DFT (LDA) run on ordered InTe₀.₅S₀.₅ (Pmn2₁) (remark: doubtful: the cell and its end members may not have kept one structure) finished: energy of mixing from InS and InTe in the Pnnm structure = 41.27 meV/atom